First-principles data

[MACE-MPA-0 (machine-learned potential)] ZnLu₂Mg in Fm3̄m, cubic: V/N = 23.4 Å^3/atom
[DFT (PBEsol)] HgRb₂O₂ in I4/mmm, tetragonal, under biaxial strain of -3% in the (110) plane, other dimensions fixed: mean nearest-neighbour distance = 2.237 Å, shortest bond length from Rb to its first coordination sphere = 2.644 Å, longest Rb–X distance (X = first-shell neighbor) = 2.929 Å
[DFT (r2SCAN)] zincblende CdSe in F4̄3m, cubic, +3% axial strain in the [110] direction (remark: without LO-TO splitting): highest-frequency Γ mode without LO–TO splitting = 163 1/cm [expt.: unstrained CdSe (zincblende, F-43m): zone-centre TO phonon = 169 cm⁻¹ (300 K)]
[PBEsol+DMFT] V₅S₄ in I4/m, tetragonal: largest long-lived d-shell local moment in the paramagnetic state = 0.256 μ_B, largest equal-time local magnetic moment of any d shell = 1.858 μ_B, quasiparticle mass enhancement 1/Z = 1.311